Simulation summary

| Formula | System | Functional | Remark | Result |
|---|---|---|---|---|
| clean Ru(0001) surface | reaction AlH3(NMe3) → AlH2(NMe3)* + H* (AlH3(NMe3) = trihydrido(trimethylamine)aluminium) at a full inhibitor layer of (dimethylamino)trimethylsilane (bound by SiMe3(NMe2) → SiC5H14N* + ½ H2; 1.9 per nm²), simulation cell cross-section 1.57 nm² | r²SCAN+rVV10 | may include the layer's own decomposition; the inhibitors move aside, over an unknown barrier | Bader charge on the reacting Al atom in the transition state 2.19 e |
| clean W(110) surface | reaction HfI4 → HfI3* + I* at a full inhibitor layer of (dimethylamino)trimethylsilane (bound by SiMe3(NMe2) → SiC5H14N* + ½ H2; 2.0 per nm²), 1.48 nm² periodic slab, gas held at 10 Pa | transition-state theory on r²SCAN+rVV10 | not checked against measurements; from a constrained structure, not a true saddle; the inhibitors move aside, over an unknown barrier; the rate leaves out the wait in a deeper state, so may be far too fast; the top may be a constrained point on the way into the layer; with estimated vibrations | log10 of the pre-exponential factor for the reaction from the adsorbed state in s⁻¹ at 250 °C 12.5; log10 of the rate constant from the adsorbed state in s⁻¹ at 250 °C 11.3 |
| amorphous MoO3 with 4.1 OH per nm² (a model of molybdenum's native oxide), carrying the product of O-H* + MoO2(acac)2 → O-MoO2(acac)* + Hacac | reaction MoO2(acac)* + H2 → MoHO2* + Hacac, 1.46 nm² cell | optB88-vdW//r²SCAN+rVV10 | not checked against measurements; from a constrained structure, not a true saddle; one patch of a glass that a learned potential made; the precursor's own reaction is doubtful | surface reaction barrier starting from the adsorbed state 1.52 eV; E_TS − E(separated reactants) 1.39 eV |
| bare noncrystalline HfO2 | Mo(CO)6 adsorbed, simulation cell cross-section 1.19 nm² | ωB97M-V//r²SCAN+rVV10 | not checked against measurements; one patch of a glass that a learned potential made | molecular ΔE_ads (negative for binding) -1.22 eV |
| clean Co(0001) surface | MoCl5 adsorbed on a full inhibitor layer of butanal (bound by butanal → C4H7O* + ½ H2; 6.1 per nm²), simulation cell cross-section 1.47 nm² | transition-state theory on rev-vdW-DF2//r²SCAN+rVV10 | not checked against measurements; the adsorbed precursor is ionized, so this holds only at about one per cell; with estimated vibrations | k_B T² d ln k_des/dT for molecular desorption at 400 °C 0.72 eV; lg(k_des/s⁻¹), molecular desorption, T = 250 °C 9.9; lg(k_des/s⁻¹), molecular desorption, T = 400 °C 11.4; lg(k_des/s⁻¹), molecular desorption, T = 550 °C 12.4 |
| bare (100) face of TiN | MoCl5 adsorbed on a full inhibitor layer of imidazole (bound by imidazole → C3H3N2* + ½ H2; 3.9 per nm²), less one molecule per cell,, 1.78 nm² periodic slab, gas held at 10 Pa | transition-state theory on rev-vdW-DF2//r²SCAN+rVV10 | not checked against measurements; the inhibitors move aside, over an unknown barrier; with estimated vibrations | lg θ_eq for molecular adsorption at 400 °C, with no reactions considered 0.0 |
| methylated amorphous SiO2 as a model for SiOCH, with 2.8 Si–CH3 nm⁻² and 1.4 OH nm⁻² | reaction O-[C3H9Si]* + SiH(NMe2)3 → O-SiH(NMe2)2* + [C3H9Si]NMe2 (SiH(NMe2)3 = tris(dimethylamino)silane) at a full inhibitor layer of (dimethylamino)trimethylsilane (bound by SiMe3(NMe2) + H* → SiC3H9* + C2H7N; 0.7 per nm²), simulation cell cross-section 1.45 nm² | HSE06-D3(BJ)//r²SCAN+rVV10 | not checked against measurements; one patch of a glass that a learned potential made; the slab may have a lower form | adsorbed-product state energy with respect to the isolated reactants -0.45 eV; reaction energy including product desorption, relative to the separated reactants -0.10 eV |
| OH-terminated wz-CoO(0001), 5.7 bridge-bonded OH per nm², a model for cobalt's native oxide | reaction [C6H6N]* + Ru(EtCp)2 → EtCp* + [C6H6N]Ru(EtCp) (Ru(EtCp)2 = bis(ethylcyclopentadienyl)ruthenium) at a full inhibitor layer of aniline (bound by aniline + OH* → C6H6N* + H2O; 3.6 per nm²), less one molecule per cell,, 1.40 nm² periodic slab, gas held at 10 Pa | transition-state theory on r²SCAN+rVV10 | not checked against measurements; from a constrained structure, not a true saddle; with estimated vibrations | log₁₀ of the net reaction rate per surface site (s⁻¹) at 150 °C, side reactions ignored -29.6; log₁₀ of the net reaction rate per surface site (s⁻¹) at 250 °C, side reactions ignored -23.5; log₁₀ of the net reaction rate per surface site (s⁻¹) at 350 °C, side reactions ignored -19.6 |
| bare cubic TaN(100), distorted | reaction Hf(NMe2)4 → Hf(NMe2)3* + NMe2* (Hf(NMe2)4 = tetrakis(dimethylamido)hafnium) at a full inhibitor layer of 3-hexyne (bound by hexyne → C6H9* + ½ H2; 3.2 per nm²), less one molecule per cell,, 1.54 nm² cell, gas at 10 Pa | transition-state theory on r²SCAN+rVV10 | not checked against measurements; from a constrained structure, not a true saddle; its electronic state is in doubt; the ideal slab's distortion is peculiar to this cell; the product can fall back, so it assumes a further step that takes 1 s; with estimated vibrations | log₁₀ of the net reaction rate per surface site (s⁻¹) at 150 °C, side reactions ignored -20.3; log₁₀ of the net reaction rate per surface site (s⁻¹) at 250 °C, side reactions ignored -20.6; log₁₀ of the net reaction rate per surface site (s⁻¹) at 350 °C, side reactions ignored -20.9 |
| clean Cu(100) surface | tricarbonyl(trimethylenemethane)ruthenium adsorbed on a full inhibitor layer of (dimethylamino)trimethylsilane (bound by SiMe3(NMe2) → SiC5H14N* + ½ H2; 2.0 per nm²), simulation cell cross-section 1.01 nm² | transition-state theory on r²SCAN+rVV10 | not checked against measurements; with estimated vibrations | lg(k_des/s⁻¹), molecular desorption, T = 150 °C 11.9 |
| Cu2O(100) with 5.6 bridging OH/nm² standing in for copper's native oxide, carrying the product of the reaction O-H* + MoOF4 → O-MoOF3* + HF | reaction MoOF3* + H2 → MoHOF2* + HF, 1.43 nm² periodic slab, gas held at 10 Pa | transition-state theory on r²SCAN+rVV10 | not checked against measurements; the precursor's own reaction is doubtful | Arrhenius activation energy for reaction from the adsorbed state (250 °C) 1.06 eV; log10 of the pre-exponential factor for the reaction from the adsorbed state in s⁻¹ at 250 °C 10.1; log10 of the rate constant from the adsorbed state in s⁻¹ at 250 °C -0.1; common logarithm of the rate coefficient for the reverse process (per second) at 250 °C 12.0; k_B T² d ln k_des/dT for the gaseous product at 250 °C 0.44 eV; log10 of the prefactor of desorption of the gaseous product in s⁻¹ at 250 °C 15.3 |
| hydroxylated h-La2O3(0001) with 10.0 OH nm⁻² | tricarbonyl(2,3-dimethylbutadiene)ruthenium adsorbed, 1.20 nm² periodic slab, gas held at 10 Pa | transition-state theory on rev-vdW-DF2//r²SCAN+rVV10 | not checked against measurements; the slab has a lower form; the surface has many forms, and lower ones may exist | lg θ_eq for molecular adsorption at 250 °C, with no reactions considered -8.7 |
| a-Al2O3 with an OH site density of 7.2 sites/nm² | reaction O-H* + MoCl5 → O-MoCl4* + HCl at a full inhibitor layer of phenylphosphonic acid (bound by PhPO3H2 + OH* → PC6H6O3* + H2O; 3.6 per nm²), less one molecule per cell,, simulation cell cross-section 1.11 nm² | r²SCAN+rVV10 | not checked against measurements; one patch of a glass that a learned potential made; the slab has a lower form | E_TS − E(separated reactants) 0.15 eV; surface reaction barrier starting from the adsorbed state 1.28 eV; change in transition-state energy on inhibition, inhibited minus uninhibited, most favourable site on each surface 1.46 eV; adsorbed-product state energy with respect to the isolated reactants -0.01 eV; reaction energy including product desorption, relative to the separated reactants -0.59 eV |
| TiN(100) (bare) versus OH-terminated a-SiO2 at 4.1 per nm² | initial uptake of bis(acetylacetonato)dicarbonylruthenium with no inhibitor, precursor pressure at the surface 10 Pa | transition-state theory on optB88-vdW//r²SCAN+rVV10 (no better than guessing on published processes) | r2SCAN+rVV10 missed its lab check on sticking probabilities; first steps on ideal surfaces, not a film's selectivity; one patch of a glass that a learned potential made; the limits are for a further step that takes 1 s or no time; the slab has a lower form; this approach missed its lab check on selectivity; uptake on SiO2 is rough; uptake on TiN(100) may be too high | lower-bound log₁₀ uptake-rate ratio, TiN(100)/SiO2, at 150 °C 0.0; upper limit of the base-10 logarithm of the uptake rate on TiN(100) relative to SiO2 at 150 °C 7.6 |
| bare Si0.5Ge0.5(100), with buckled dimers (p(2×2)) | reaction Si3H8 → SiH2(SiH3)* + SiH3*, 1.22 nm² cell | optB88-vdW//r²SCAN+rVV10 | r2SCAN+rVV10 missed its lab check on barriers; a higher saddle may lie on the way; a lower path may exist; an unconfirmed saddle; one random arrangement of the alloy | surface reaction barrier starting from the adsorbed state 0.43 eV; E_TS − E(separated reactants) -0.41 eV |
| clean p(2×2)-reconstructed Ge(100) surface with asymmetric dimers | reaction Si2H6 → SiH3* + SiH3*, simulation cell cross-section 1.28 nm² | HSE06-D3(BJ)//r²SCAN+rVV10 | not checked against measurements | adsorbed-product state energy with respect to the isolated reactants -1.90 eV |
| NH2- and H-passivated Si(100)-(2×1) with one of each on every dimer and the NH2 groups lined up on a single side of the row | reaction Si-H* + HfCp(NMe2)3 → Si-Hf(C5H5)(NMe2)2* + HNMe2 (HfCp(NMe2)3 = (cyclopentadienyl)tris(dimethylamido)hafnium), simulation cell cross-section 1.18 nm² | rev-vdW-DF2//r²SCAN+rVV10 | not checked against measurements | adsorbed-product state energy with respect to the isolated reactants -0.01 eV; reaction energy including product desorption, relative to the separated reactants 0.17 eV; energy required to desorb the gaseous product 0.19 eV |
| clean Mo(110) surface | MoF6 adsorbed on a full inhibitor layer of 3-hexyne (bound by hexyne → C6H9* + ½ H2; 3.3 per nm²), simulation cell cross-section 1.54 nm² | r²SCAN+rVV10 | not checked against measurements; it binds more strongly between the inhibitors; the adsorbed precursor is ionized, so this holds only at about one per cell | molecular ΔE_ads (negative for binding) -1.50 eV |
| bare (110) face of NiAl | reaction [C6H6N]* + Ru(EtCp)2 → EtCp* + [C6H6N]Ru(EtCp) (Ru(EtCp)2 = bis(ethylcyclopentadienyl)ruthenium) at a full inhibitor layer of aniline (bound by aniline → C6H6N* + ½ H2; 4.3 per nm²), 0.92 nm² periodic slab, gas held at 10 Pa | transition-state theory on optB88-vdW//r²SCAN+rVV10 | not checked against measurements; a structure isn't fully relaxed; a surface atom is drawn up, over an unknown barrier; from a constrained structure, not a true saddle; the final products' energy is unknown; with estimated vibrations | log₁₀ of the net reaction rate per surface site (s⁻¹) at 150 °C, side reactions ignored -49.2; log₁₀ of the net reaction rate per surface site (s⁻¹) at 250 °C, side reactions ignored -39.9; log₁₀ of the net reaction rate per surface site (s⁻¹) at 350 °C, side reactions ignored -33.5 |
| β-Si3N4(0001) with 6.0 OH and 6.0 NH per nm², carrying the product of O-H* + Mo(C6H6)2 → O-Mo(C6H6)(C6H6·H)* | reaction Mo(C6H6)(C6H6·H)* + H2 → MoH(C6H6)* + C6H6·H2, simulation cell cross-section 1.50 nm² | r²SCAN+rVV10 | not checked against measurements; the slab has a lower form | adsorbed-product state energy with respect to the isolated reactants 0.34 eV; reaction energy including product desorption, relative to the separated reactants 0.80 eV; energy required to desorb the gaseous product 0.47 eV |